compound, case, functional, remark, result
N on Si's site near the interface of pseudomorphic Si0.75Ge0.25 on Si(001), at a depth of 3.7 Å in the Si from interface 1, HISS, one site in one model; the same calculation in HSE06 missed its lab check, thermodynamic charge transition level ε(+1/0) referenced to the Si0.75Ge0.25 valence band maximum 0.19 eV; thermodynamic charge transition level ε(0/-1) referenced to the Si0.75Ge0.25 valence band maximum 0.91 eV
Si_db (back-bonded to two Si and one Ge) in the vicinity of the interface of a nitrided SiO2 film on Si0.75Ge0.25(110) pseudomorphic to Si, "Si0.75Ge0.25 side of interface 1, d = 0.7 Å", DFT (r2SCAN), one site in one model; the same calculation in HSE06 failed its lab check on Si and SiC, thermodynamic charge transition level ε(0/-1) referenced to the Si0.75Ge0.25 valence band maximum 0.45 eV